Computed values

| Formula | Case | Functional | Remark | Result |
|---|---|---|---|---|
| amorphous phase of In-Ga-Zn-O with 3:1:1 cation stoichiometry | O atom (bonded to 4 In; 2.86 Å from the defect) at interstitial H (charge -1; as a hydroxyl; nearest metals Ga at 2.4 Å, Zn at 2.5 Å, In at 2.6 Å, In at 2.8 Å and In at 2.9 Å) | r2SCAN meta-GGA | such values missed their lab check; a learned potential made the glass; it may ionize in a larger cell; metals trap two of the electrons, and in HSE06 such forms are almost never as stable as charge +1; includes a lasting rearrangement of the glass; the sign means little, as η is near 1 | ¹⁷O NMR quadrupolar coupling parameter C_Q 2.75 MHz; η (EFG) 0.96 |
| amorphous phase of In-Ga-Zn-O with 4:1:1 cation stoichiometry | O atom (bonded to 2 In and 2 Zn at 1.97 to 2.31 Å), pristine structure from quench run 5 | r²SCAN with semicore states | such values missed their lab check; a learned potential made the glass | ¹⁷O NMR quadrupolar coupling parameter C_Q -2.88 MHz |
| amorphous Ga-Zn-O with Ga:Zn = 2:1 | O atom (bonded to 2 Ga and 1 Zn; 2.89 Å from the defect) at an O vacancy (charge +2; the missing O was bonded to 3 Ga; nearest metals Ga at 2.1 Å, Ga at 2.1 Å, Ga at 2.6 Å, Ga at 2.8 Å and Zn at 2.9 Å) | r2SCAN meta-GGA | such values missed their lab check; a learned potential made the glass | ¹⁷O NMR quadrupolar coupling parameter C_Q 5.83 MHz; η (EFG) 0.32 |
| amorphous In-Ga oxide (In:Ga = 2:1) | O atom (bonded to 3 In; 2.92 Å from the defect) at an O vacancy with one H 2.6 Å away (charge -1; as H on metal; the missing O was bonded to 2 In and 1 Ga; the metals nearest to the vacant site are In at 1.4 Å, In at 1.9 Å, Ga at 2.2 Å, In at 3.4 Å and In at 3.4 Å) | LAK on r²SCAN geometries | such values missed their lab check; a learned potential made the glass; metals trap two of the electrons, and in HSE06 such forms are almost never as stable as charge +1 | ¹⁷O NMR quadrupolar coupling parameter C_Q 2.73 MHz |
| amorphous In-Ga-O with In:Ga = 1:5 | O atom (bonded to 1 In and 2 Ga; 2.31 Å from the defect) at interstitial H (charge -1; as a hydroxyl; nearest metals Ga at 2.5 Å, In at 2.7 Å, Ga at 2.7 Å, Ga at 2.9 Å and Ga at 2.9 Å) | r2SCAN meta-GGA | such values missed their lab check; a learned potential made the glass; metals trap two of the electrons, and in HSE06 such forms are almost never as stable as charge +1 | ¹⁷O NMR quadrupolar coupling parameter C_Q 5.33 MHz; η (EFG) 0.17 |
| amorphous Ga-Zn-O with Ga:Zn = 5:1 | O atom (bonded to 2 Ga and 1 Zn; 2.49 Å from the defect) at an O vacancy holding one H (charge -1; as H on metal; the missing O was bonded to 3 Ga; nearest metals Ga at 1.5 Å, Ga at 1.5 Å, Ga at 1.8 Å, Ga at 3.3 Å and Ga at 3.5 Å) | LAK on r²SCAN geometries | such values missed their lab check; a learned potential made the glass; metals trap two of the electrons | ¹⁷O NMR quadrupolar coupling parameter C_Q 5.68 MHz |
| amorphous phase of In-Ga-Zn-O with 3:2:1 cation stoichiometry | O atom (bonded to 2 In and 1 Ga; 2.65 Å from the defect) at an O vacancy (charge +2; the missing O was bonded to 1 In, 2 Ga and 1 Zn; nearest metals In at 2.3 Å, Zn at 2.4 Å, Ga at 2.6 Å, Ga at 2.7 Å and Ga at 3.1 Å) | HSE06 on r²SCAN geometries | such values missed their lab check; a learned potential made the glass | ¹⁷O NMR quadrupolar coupling parameter C_Q 5.51 MHz |
| amorphous phase of In-Ga-Zn-O with 1:3:2 cation stoichiometry | O atom (bonded to 1 Ga and 2 Zn at 1.80 to 1.99 Å), pristine structure from quench run 8 | r²SCAN with semicore states | such values missed their lab check; a learned potential made the glass | ¹⁷O NMR quadrupolar coupling parameter C_Q 3.76 MHz |
| amorphous Ga-Zn-O with Ga:Zn = 1:2 | O atom (bonded to 2 Ga and 2 Zn; 2.79 Å from the defect) at an O vacancy holding one H (charge -1; as H on metal; the missing O was bonded to 2 Ga and 1 Zn; nearest metals Zn at 1.8 Å, Ga at 1.9 Å, Ga at 2.1 Å, Zn at 2.7 Å and Ga at 3.4 Å) | HSE06 on r²SCAN geometries | such values missed their lab check; a learned potential made the glass; metals trap two of the electrons, and in HSE06 such forms are almost never as stable as charge +1 | ¹⁷O NMR quadrupolar coupling parameter C_Q 2.45 MHz |
| amorphous In-Zn-O with In:Zn = 1:5 | O atom (bonded to 1 In and 3 Zn; 2.97 Å from the defect) at an O vacancy with one H 4.0 Å away (charge -1; as H on metal; the missing O was bonded to 4 Zn; the metals nearest to the vacant site are In at 1.9 Å, Zn at 2.0 Å, Zn at 2.0 Å, Zn at 2.0 Å and In at 3.2 Å) | HSE06 on r²SCAN geometries | such values missed their lab check; a learned potential made the glass; it may ionize in a larger cell; metals trap two of the electrons, and in HSE06 such forms are almost never as stable as charge +1 | ¹⁷O NMR quadrupolar coupling parameter C_Q -3.30 MHz |
| a-InGaZnO4 at a low density of 5.53 g/cm³ | O atom (bonded to 2 In and 2 Zn; 3.96 Å from the defect) at two interstitial H from a split H2 (charge 0; as one H on metal and a hydroxyl; the metals nearest to either H are Zn at 1.6 Å, Ga at 2.4 Å, Zn at 2.5 Å, Ga at 2.6 Å and Zn at 2.7 Å) | LAK on r²SCAN geometries | such values missed their lab check; a learned potential made the glass | ¹⁷O NMR quadrupolar coupling parameter C_Q 1.52 MHz |
| amorphous Ga-Zn-O with Ga:Zn = 1:5 | O atom (bonded to 2 Ga and 2 Zn at 1.88 to 2.18 Å), pristine structure from quench run 4 | r²SCAN with semicore states | such values missed their lab check; a learned potential made the glass; the sign means little, as η is near 1 | ¹⁷O NMR quadrupolar coupling parameter C_Q -2.50 MHz |
| amorphous phase of In-Ga-Zn-O with 1:2:1 cation stoichiometry | O atom (bonded to 1 In, 1 Ga and 1 Zn; 3.92 Å from the defect) at an O vacancy holding two H (charge 0; as two H on metals; the missing O was bonded to 2 In, 1 Ga and 1 Zn; nearest metals Zn at 2.1 Å, In at 2.2 Å, Ga at 2.3 Å, In at 2.4 Å and In at 3.3 Å) | r2SCAN meta-GGA | such values missed their lab check; a learned potential made the glass | ¹⁷O NMR quadrupolar coupling parameter C_Q 3.70 MHz; η (EFG) 0.66 |
| amorphous In-Zn-O with In:Zn = 2:1 | O atom (bonded to 2 In and 1 Zn; to 3 In and 1 Zn without the defect; 2.78 Å from the defect) at an O vacancy (charge +2; the missing O was bonded to 1 In and 3 Zn; nearest metals Zn at 1.8 Å, Zn at 2.0 Å, In at 2.7 Å, Zn at 2.7 Å and In at 3.3 Å) | HSE06 on r²SCAN geometries | such values missed their lab check; a learned potential made the glass | ¹⁷O NMR quadrupolar coupling parameter C_Q -2.60 MHz |
| amorphous In-Ga-O with In:Ga = 1:2 | O atom (bonded to 2 In and 1 Ga at 1.79 to 2.17 Å) (the higher in coupling of 2 such), pristine structure from quench run 3 | r²SCAN with semicore states | such values missed their lab check; a learned potential made the glass | ¹⁷O NMR quadrupolar coupling parameter C_Q 5.57 MHz |
| amorphous Ga-Zn-O with Ga:Zn = 1:1 | O atom (bonded to 2 Ga and 2 Zn at 1.84 to 2.28 Å), pristine structure from quench run 3 | r²SCAN with semicore states | such values missed their lab check; a learned potential made the glass | ¹⁷O NMR quadrupolar coupling parameter C_Q -2.47 MHz |